Simulation summary

rhombohedral Pb₄ZnSSe₄ (#160) / r2SCAN / m_h* (harmonic average over directions) 0.654 mₑ
trigonal ordered Hf₀.₂Zr₀.₈S₀.₆Se₁.₄ (#156) / LDA (remark: doubtful: the gap is so narrow that the bands may be inverted) / m_h* (harmonic average over directions) 0.248 mₑ